Calculated properties

r2SCAN run on Y4ScAl2 (space group R-3m) finished: mean Bader basin volume (Y) = 22.0 Å³, mean Bader basin volume (Sc) = 16.8 Å³, mean Bader basin volume (Al) = 41.5 Å³
r2SCAN run on Y2AuAl6Ge4 (space group R-3m) finished: absorption of a small sphere in water (400 to 700 nm) = 11 μm²/μm³, absorption of a small sphere in water (700 to 1350 nm) = 6.7 μm²/μm³